Compound & Space group & Case & Method & Result \\
\hline
As1 Ge2 Hg2 N3 & C2 & - & HSE06 & formation energy per atom 0.39 eV/atom \\
ordered Hf0.25Zr0.75Se1.5Te0.5 & P3m1 & (0001) biaxial strain, ε = -0.75% & HSE06+D3(BJ) & density of states N(E) averaged over approximately E_F ± 0.4 eV 0.151 states/eV per atom; energy relative to the unstrained structure 1.068 meV/atom; direction-averaged in-plane stress σ_ip (positive for tension) -0.980 GPa \\
Hf2PS2 & R-3m & - & optB88-vdW & calculated energy band gap 0.00 eV \\
Be3 Cd2 Te7 Zn2 & R3m & - & r2SCAN & effective mass of electrons 0.16 m0 \\